ordered BaMg0.75Zn0.25 in P4/mmm (-1.2% (001) biaxial strain) was studied in PBEsol, where its atomic volume equals 36.7 Å³/atom.